crystal & symmetry & functional & result & measured \\
\hline
Ti$_8$C$_4$N$_3$ & C2/m, #12 & r2SCAN meta-GGA & clean-limit coherence length (r2SCAN) 3827 nm; London magnetic penetration depth of the defect-free crystal 63 nm; λ$_{ep}$⟨(ħω)²⟩ with the r²SCAN functional 894 meV²; logarithmic moment ω$_{log}$ of the Eliashberg spectral function at the r2SCAN level 44.0 meV & - \\
ZnAlAsS(11$\bar{2}$0) & R3m, #160 & r2SCAN meta-GGA & ionization energy 5.8 eV & - \\
HgCl2 & P42/mnm & HSE06 hybrid DFT & computed bandgap energy 3.5 eV & HgCl2 (Pnma): band gap 4.4 eV \\
AuIr$_3$O$_8$(112) & Cmmm, #65 & r2SCAN meta-GGA & E$_{surf}$ 1.4 J m⁻² & - \\
Nd2PdPtO5 & P2/m & r2SCAN meta-GGA & shear modulus of elasticity 61 GPa; modulus of elasticity 162 GPa & - \\
BiSbTe$_4$ & P3m1, #156 & HSE06 hybrid DFT & computed lowest direct bandgap 0.67 eV & - \\
In$_2$BrCl$_2$ & P4/mmm, #123 & G₀W₀@r2SCAN & band narrowing at E$_F$ from r2SCAN to G0W0 -13 %; G0W0 occupied bandwidth (r2SCAN starting point) 8.63 eV; G_0W_0(r²SCAN) QP spectral weight Z at the Fermi energy 0.66 & - \\
germanium nitride & Pmn2$_1$, #31 & HSE06 hybrid DFT & computed bandgap energy 3.1 eV & - \\